Calculated properties

| formula | case | method | mean length of its Mg-F bonds to the surface (before the kick) [Å] | length of its F-Mg bond to the surface (before the kick) [Å] | Mg-F bond length within the group (before the kick) [Å] | total Bader charge of the group (before the kick) [e] | Bader charge of the kicked Mg (before the kick) [e] | mean Bader charge of the F bonded to it (before the kick) [e] |
|---|---|---|---|---|---|---|---|---|
| initially bare MgO(100), then modified (O replaced by 2 F: 2.8 per nm²) | recoil ejection of MgF from the surface, kick along the outward normal to the group MgF as a whole with ligands that it shared with its neighbours, which has 3 Mg-F and 1 F-Mg bonds to the surface and whose Mg is outermost, 1.41 nm² cell at 0 K | r²SCAN | 1.95 | 1.94 | 1.96 | 0.87 | 1.74 | -0.87 |